Computed values

* a-InGaZnO<sub>4</sub> (low density, 4.75 g/cc), In atom (bonded to 5 O at 2.04 to 2.23 Å), defect-free, quenched sample 6: LAK on r2SCAN geometries (remark: such values missed their lab check, which had only other elements; a learned potential made the glass) ¹¹⁵In nuclear quadrupole coupling constant (C_Q) -144 MHz
* amorphous In<sub>2</sub>O<sub>3</sub> (a-In<sub>2</sub>O<sub>3</sub>), In atom (bonded to 5 O at 2.07 to 2.30 Å), defect-free, quenched sample 3: LAK on r2SCAN geometries (remark: such values missed their lab check, which had only other elements; a learned potential made the glass; the sign means little, as η is near 1) ¹¹⁵In nuclear quadrupole coupling constant (C_Q) -229 MHz
* amorphous In-Ga-Zn oxide (In:Ga:Zn = 1:2:1), In atom (bonded to 5 O; to 6 O without the defect; 2.39 Å from the defect) at an O vacancy (charge +2; the missing O was bonded to 1 In and 2 Ga; nearest metals Ga at 2.1 Å, In at 2.4 Å, Ga at 2.5 Å, Ga at 3.2 Å and Ga at 3.4 Å): HSE06 on r2SCAN geometries (remark: such values missed their lab check, which had only other elements; a learned potential made the glass) ¹¹⁵In nuclear quadrupole coupling constant (C_Q) 141 MHz
* amorphous In-Ga-Zn-O (In:Ga:Zn = 3:1:2), In atom (bonded to 5 O; 2.64 Å from the defect) at an O vacancy holding one H (charge +1; as H on metal; the missing O was bonded to 3 In; nearest metals In at 2.1 Å, In at 2.2 Å, In at 2.6 Å, Zn at 3.3 Å and Zn at 3.5 Å): DFT-r2SCAN (remark: such values missed their lab check, which had only other elements; a learned potential made the glass) ¹¹⁵In nuclear quadrupole coupling constant (C_Q) -192 MHz, η<sub>Q</sub> 0.81